First-principles data

| Compound | Case | Theory | Remark | Result |
|---|---|---|---|---|
| clean (-111)-oriented monoclinic HfO2 surface | Cl atom (in Cl5W; bonded to W, and to Hf of the surface; one of 2 alike) of reacted WCl6 (split into Cl5W (on Hf and O) and Cl (on Hf)), coverage 0.76 per nm² | r²SCAN on r²SCAN+rVV10 geometries | other products may be lower | ground-state Bader charge of Cl -0.56 e; QTAIM charge of Cl in the presence of the core hole, including the hole's charge 0.04 e; screening electrons gained by the adsorbate with the core hole (Bader count, which overstates charge transfer) 0.18; spread of the Cl 2p3/2 initial-state shifts across like atoms (highest minus lowest) 0.19 eV |
| adsorbate-free Cu (111) facet | Cl atom (bonded to 3 Cu of the surface; one of 2 alike) of the adsorbed product of the step WCl4* → WCl3* + Cl* (earlier: WCl5 dissociates at its bond to Cl), coverage 1.14 per nm² | r²SCAN on r²SCAN+rVV10 geometries | the product may have lower forms | ground-state Bader charge of Cl -0.53 e; QTAIM charge of Cl in the presence of the core hole, including the hole's charge -0.02 e; screening electrons gained by the adsorbate with the core hole (Bader count, which overstates charge transfer) 0.62 |
| α-cristobalite SiO2(101) with 4.9 single silanols per nm² | Cl atom (in Cl3H2NTa; bonded to Ta; accepting an H bond from O; one of 3 alike) of the adsorbed product of the step O-TaCl4* + NH3 → O-TaCl3(NH2)* + HCl (earlier: TaCl5 binds at O-H and loses Cl as HCl), coverage 0.61 per nm² | r²SCAN on r²SCAN+rVV10 geometries | the product may have lower forms | ground-state Bader charge of Cl -0.61 e; QTAIM charge of Cl in the presence of the core hole, including the hole's charge 0.07 e; screening electrons gained by the adsorbate with the core hole (Bader count, which overstates charge transfer) 0.14; spread of the Cl 2p3/2 initial-state shifts across like atoms (highest minus lowest) 0.21 eV |